r2SCAN predicts that neutral He_i in La3YSb4 (Cmmm) (32-atom cell, chemical potentials of the pure elements) has a formation energy of 1.18 eV.
r2SCAN+D3(BJ) gives a neutral I vacancy in a sheet of YInI6 (32-atom cell) a net spin moment of the cell of 1 μB and a largest spin moment on one atom of 0.321 μB.
HSE06 predicts that neutral Vac_N (next to 1 Mo, 4 Ti and 1 Zr) in Zr2Ti4MoN7 (P-1) (42-atom cell, chemical potentials of the pure elements) (remark: doubtful: it includes the strain energy of another functional's geometry) has a formation energy of 2.06 eV.
SCAN+rVV10 gives the (11-20) surface of RbK4CuSb2 (R-3m) (11.8 Å film) (remark: doubtful: it includes the strain energy of another functional's geometry) a surface energy of 0.38 J/m2.